First-principles data

According to PBEsol, NiAgCu2 [P2] has a lattice constant a of 4.452 Å, a lattice constant b of 5.281 Å, a lattice constant c of 4.471 Å, a density of 9.786 g/cm³, a mean distance to the nearest neighbour of 2.579 Å and a β of the conventional cell of 108.5 °.
At the PBE level, palladium(II) selenide (PdSe) [P42/m] (-3% biaxial strain in the (001) plane) shows a lattice constant a of 6.633 Å, a lattice constant c of 7.234 Å, a density of 7.739 g/cm³, a mean distance to the nearest neighbour of 2.454 Å, a shortest distance from Pd to its first shell of neighbours of 2.447 Å and a longest distance from Pd to its first shell of neighbours of 2.481 Å. As measured, unstrained PdSe (B34, P42/m) has a = 6.73, c = 6.91 Å. As measured, unstrained PdSe (P42/m) has a density of 7.8 g/cm³.
According to PBE+D3(BJ), SbTaCl8 [Cmmm] has a lattice constant a of 7.276 Å, a lattice constant b of 9.964 Å, a lattice constant c of 7.474 Å, a density of 3.593 g/cm³, a mean distance to the nearest neighbour of 2.389 Å and a shortest distance from Ta to its first shell of neighbours of 2.307 Å.
At the PBE level, BiSbO2Te2 [Cmmm] (at 3 GPa) shows a lattice constant a of 7.294 Å, a lattice constant b of 11.77 Å, a lattice constant c of 3.287 Å, a density of 7.272 g/cm³, a mean distance to the nearest neighbour of 2.445 Å and a shortest distance from O to its first shell of neighbours of 2.138 Å.